Q: What does DFT-r2SCAN give for a neutral I interstitial in Sc7NiI12 [R-3] (40-atom cell)?
A: The calculated largest eigenvalue gap in the neighborhood of the Fermi level is 0.433 eV and the calculated energy separation between the highest filled and lowest empty states is 0.000 eV.

Q: What does DFT-HSE06 give for the Cd3S2Se (10-10) surface [P63mc, No. 186] (10.9-Å-thick slab)?
A: The calculated direct band gap is 2.169 eV.

Task: estimate the LAK result for TiSiO4 [P63mc].
Answer: electron effective mass m* 2.99 mₑ

Task: estimate the DD-PBE0 result for a neutral Ga vacancy (site 2 of 2) in CrGa2AlO6 [R3] (40-atom cell).
Answer: calculated largest eigenvalue gap in the neighborhood of the Fermi level 1.864 eV, calculated energy separation between the highest filled and lowest empty states 1.116 eV, net spin magnetisation per cell 9 μB and maximum local spin moment 2.460 μB

Q: What does WC give for the Pt3Ni4 (0 1 0) surface [Immm, No. 71] (8.9-Å-thick slab)?
A: The net spin moment is 0.57 μB/atom.

Task: estimate the DFT (LDA) result for Bi2Sb2S2TeSe3 [Cm, No. 8] (remark: doubtful: it includes the strain energy of another functional's geometry).
Answer: E_f -0.26 eV atom⁻¹

Task: estimate the AM05 result for Pt substituting for Au in Mg4AuZn3 [R-3m] (1 in 4).
Answer: density of states within about 0.4 eV of the Fermi energy 0.304 states/eV per atom

Q: What does HISS+SOC give for the BaZn2Si2 (1 0 0) surface [I4/mmm, No. 139] (6.7-Å-thick slab)?
A: The calculated band gap is 0.00 eV.